Calculated properties

With ωB97M-V/SMD//B3LYP-D4 with no outer waters, we obtain for aqueous-phase [Ru(C₂O₄)(H₂O)₄] (octahedral, singlet, ligand bound by 2 carboxyl O; ligand, in any protonation state: oxalate) a minimum Wiberg bond order between Ru and a carboxyl O of the ligand of 0.36, a largest Wiberg bond index between Ru and a carboxyl O of the ligand of 0.37, a smallest Ru–O(water) Wiberg bond index (WBI) of 0.25 and a maximum Ru–OH₂ Wiberg bond index of 0.28.